DFT results

| Crystal | Symmetry | Case | Functional | Result |
|---|---|---|---|---|
| Cd3SSe2TeZn | Amm2 | - | DFT-r2SCAN | average distance from Zn to its 4 nearest neighbors 2.511 Å |
| MgRh2Si | P4/mmm | - | DFT-r2SCAN | unit-cell parameter a 2.926 Å; c-axis lattice parameter 6.371 Å; mass per unit volume 7.859 g/cm³; average nearest-neighbour interatomic distance 2.553 Å |
| Ge2O8ScTa | I-4m2 | - | DFT-HSE06 | calculated band gap 5.54 eV |
| gamma-Ge3N4 | - | +2% uniaxial strain along [001] | DFT-HSE06 | atomic volume 9.9 Å³/atom |